DFT results

[PBEsol] OH-terminated α-cristobalite SiO₂(101) with 4.9 single Si-OH groups per nm², band of the Si-O stretch of OH bonded to Si (mixed with the bend of OH bonded to Si; motion of the slab's own bonds; 9 modes per cell) at the reacting site before the step O-H* + Hf(OMe)4 → O-Hf(OMe)3* + MeOH, 1.6 nm² cell (remark: not checked against measurements; rough, from few k-points): infrared intensity (per cell, summed over both in-plane directions) = 1100 km/mol
[optB88-vdW//rev-vdW-DF2] reaction Zr(CH3)2Cp2* → Zr(CH2)(CH3)Cp2* + H* on Al-terminated D023-ZrAl3(110) (remark: this method puts whole depositions too far uphill): reaction energy (each species adsorbed separately) = -0.74 eV